DFT results

We ran PBEsol on HSE06 geometries on a H interstitial defect adjacent to an O self-interstitial (Hᵢ–Oᵢ) in c-indium sesquioxide (charge 0, spin 1/2, about C1 symmetry, nucleus: In with 6 O at 2.13 to 2.26 Å, 2.5 Å from the atom with the most spin) (remark: this charge is never the stable one) and found that its quadrupolar coupling constant C_Q of ¹¹⁵In is 153 MHz and its spin density integrated over the atom's Voronoi cell is -0.002 electrons.